Calculated properties

BeZn2SSe2 [Imm2, #44], (100) facet, 5.7 Å thick film by sX-LDA -> calculated minimum vertical band gap 2.971 eV
BaCuPS4 [I-4, #82] by HSE06 -> calculated minimum vertical band gap 3.431 eV
AlSCl [P3m1, #156] by r2SCAN -> calculated minimum vertical band gap 4.574 eV
CaCu2S2 [P-3m1, #164], (11-20) facet, 7.7 Å thick film by HSE06 -> calculated minimum vertical band gap 2.240 eV
Ca2B2SiO7 [P-421m], (100) surface, 10.6 Å film by PBEsol -> calculated minimum vertical band gap 4.856 eV
BaMgS2 [Pnma, #62], (100) facet, 10.7 Å thick film by HSE06 -> calculated minimum vertical band gap 2.506 eV
ordered In0.5GaAl0.5O3 [C2/c, #15], (010) facet, 9.0 Å thick film by sX-LDA -> calculated minimum vertical band gap 2.635 eV
KScS2 [R-3m] by r2SCAN -> calculated minimum vertical band gap 2.847 eV
KLiO [Cmce, #64], (110) facet, 12.8 Å thick film by HSE06 -> calculated minimum vertical band gap 2.575 eV
ScAgSe2 [P212121, #19], (001) facet, 6.5 Å thick film by HSE12s -> calculated minimum vertical band gap 3.062 eV
ordered Ga0.4Al0.6As0.8Sb0.2 [Imm2, #44] by LDA -> calculated minimum vertical band gap 0.654 eV
Al5PSb4 [R3m] by HSE06 -> calculated minimum vertical band gap 0.941 eV
Cs2SnCl2I2 [I4/mmm, #139], (100) facet, 5.5 Å thick film by HSE06 -> calculated minimum vertical band gap 3.490 eV; vs experiment: bulk Cs2SnCl2I2 (I4/mmm): optical gap 2.62 eV (powder, diffuse reflectance)
Pb2CdS2Se [P1], (010) surface, 8.4 Å film by HISS -> calculated minimum vertical band gap 2.033 eV
Bi3InS6 [P21/m, #11], (010) facet, 6.0 Å thick film by HSE06 -> calculated minimum vertical band gap 2.052 eV
Li4CuNCl2 [Immm, #71], (100) facet, 3.6 Å thick film by HSEsol -> calculated minimum vertical band gap 2.970 eV